With rev-vdW-DF2, we obtain for NbMoS2Se2 (P3m1, No. 156) a heat of formation of -0.92 eV atom⁻¹.

With HSE06+D3(BJ), we obtain for HfZrTi2O8 (Pmmm, No. 47) a theoretical Eg^dir of 3.390 eV.

Calculations on MgNiO2 (R-3m, No. 166) with DFT-HSE06 yield a theoretical E_gap of 4.82 eV.

Calculations on CrRu3Si4 (R3, No. 146) with DFT-PBEsol yield an electronic density of states near the Fermi level (within about 0.2 eV) of 0.540 states/eV per atom, a spin polarization near the Fermi level of -14.01 % and a highest spin magnetic moment among all atomic sites of 1.081 μB.